First-principles data

## zinc-blende InP (F-43m), Ca on In's site, charge -1, no free-carrier scattering, 1e20 defects/cm³
PBEsol (partly with r2SCAN force constants) + T-matrix and Boltzmann transport results
remark: the same calculation in r2SCAN missed its lab check on dopants that give free carriers
κL (300 K, defect mass perturbation only): 32.0 W/mK

## diamond-cubic Ge (Fd-3m), Si on Ge's site, neutral, 1e20 defects/cm³, 300 K, relaxation-time approximation
PBEsol (partly with r2SCAN force constants) + T-matrix and Boltzmann transport results
remark: the same calculation in r2SCAN missed its lab check; the host's gap nearly or wholly closes in this functional
frequency below which phonons contribute 50% of κL: 1.2 THz
MFP below which phonons contribute 50% of the lattice thermal conductivity: 490 nm

## amorphous In-Ga oxide (In:Ga = 1:1), In atom (neighbours O at 2.10, 2.21, 2.22 and 2.28 Å; H at 1.77 Å; nearest metal Ga at 3.29 Å; 1.77 Å from the defect) at interstitial H (charge -1; as H on metal; nearest metals In at 1.8 Å, Ga at 2.7 Å, In at 2.8 Å, Ga at 2.9 Å and Ga at 3.1 Å)
HSE06 ΔSCF on r2SCAN geometries results
remark: not checked against measurements; a learned potential made the glass; usually not the lowest form at this charge; without the cell's charged background, about 0.2 eV higher per unit of positive charge
ΔBE(In 3d) relative to the In mean in the defect-free film: -0.31 eV

## the aqueous cleavage of the Si-N bond of Si(NHSiH3)F2-NHSiH3 (a cluster model of silicon nitride) by F⁻, 3 further explicit waters, etchant at 1 mol/L, associative path
ωB97M-V/SMD//B3LYP-D4 results
remark: this method missed its lab check; the change with temperature is unreliable; ωB97M-V's Si-N barriers are far below those from measured etch rates
Gibbs free energy barrier at 80 °C (largest rise from the reactants or any preceding minimum, including off-path minima): 64.0 kJ/mol
log10 k (Eyring, per bond, k in s⁻¹, 80 °C, 1 M etchant): 3.4

## amorphous 1:1:2 indium-gallium-zinc oxide, O atom (bonded to 2 In and 2 Zn at 2.02 to 2.26 Å), defect-free quenched configuration #2
r²SCAN results
remark: such values missed their lab check; a learned potential made the glass; the sign means little, as η is near 1
¹⁷O QCC (C_Q): 3.07 MHz
EFG asymmetry parameter η: 0.99

## reaction Co(iPr-dad)2* → Co(CH3CH(CH3)NCHCNCH(CH3)CH3)(iPr-dad)* + H* on Co/Si-terminated CoSi(100), iPr-dad: 1,4-diisopropyl-1,4-diazabutadiene
rev-vdW-DF2 results
remark: this method missed its lab check; an adsorbed state has a lower form, perhaps behind a barrier
activation energy (Ea) relative to the adsorbed reactant state: 0.82 eV

## hydroxylated α-quartz SiO2(0001) surface with a geminal silanol density of 9.7 OH/nm², etch step (*O)2Si(OH)2 + SF4(g) → (*O)2SiF(OH) + SF3(OH)(g) (SF4 replacing OH), 1.44 nm^2 surface supercell
transition-state theory on rev-vdW-DF2//r2SCAN+rVV10 results
remark: r2SCAN+rVV10 missed its lab check on barriers
base-10 logarithm of the forward rate per unoccupied site in s⁻¹, from the gas at 1 Torr, 25 °C: -12.2
base-10 logarithm of the forward rate per unoccupied site in s⁻¹, from the gas at 1 Torr, 250 °C: -6.9
base-10 logarithm of the forward rate per unoccupied site in s⁻¹, from the gas at 1 Torr, 600 °C: -3.8
log10 of the first-order rate constant in s⁻¹ for reaction of the adsorbed reactant at 25 °C: -4.6
log10 of the first-order rate constant in s⁻¹ for reaction of the adsorbed reactant at 250 °C: 2.1
log10 of the first-order rate constant in s⁻¹ for reaction of the adsorbed reactant at 600 °C: 5.6

## amorphous 2:2:1 indium-gallium-zinc oxide, Ga atom (bonded to 4 O at 1.80 to 1.88 Å) (the lower in coupling of 2 such), defect-free quenched configuration #6
r2SCAN with semicore states results
remark: such values missed their lab check; a learned potential made the glass
nuclear quadrupole coupling constant C_Q of ⁷¹Ga: 15.9 MHz